TM gives SrVS3 [#221] (keeping the SrSiS3 lattice) a calculated band gap of 0.00 eV. SevenNet-l3i5 (machine-learned potential) predicts that Cu5PdNi2 [I4/mmm] has an energy of formation of -0.06 eV/atom. MACE-MPA-0 (machine-learned potential) gives Pt3Ge [#140] a volume of 15.5 Å³/atom. rVV10 gives Fe3PbTe2 [P63/mmc] an energy of formation of 0.26 eV/atom. MACE-MPA-0 (machine-learned potential) gives Mn5Fe3 [#65] (remark: without LO-TO splitting) a top optical phonon of 197 cm-1. SevenNet-0 (machine-learned potential) predicts that Zr5Ni3 [P4/mmm] has a volume of 18.3 Å³/atom. PET-OMat-S (machine-learned potential) gives Sc8Sn4TeSe3 [#166] an elastic constant C44 of 50.35 GPa, a Poisson's ratio (Hill average) of 0.321, a longitudinal speed of sound in a polycrystal of 4.292 km/s, a transverse speed of sound in a polycrystal of 2.205 km/s and an elastic Debye temperature of 255.6 K. WC gives CrPt2In [#123] (under biaxial strain of -1.2% in the (001) plane) a calculated band gap of 0.00 eV. PET-OMat-S (machine-learned potential) predicts that Ag5CoSn2 [#160] has a volume of 18.3 Å³/atom. SevenNet-l3i5 (machine-learned potential) gives KPrS2 [#166] (under biaxial strain of +1.6% in the (0001) plane) an energy relative to the unstrained cell of 3.788 meV/atom and a mean in-plane stress, positive in tension of 1.297 GPa. HSE predicts that NiIrGe2 [#11] has a volume of 14.0 Å³/atom. GGA-PBEsol gives Ti2Co4IrPt [P4/mmm] an energy of formation of -0.49 eV/atom.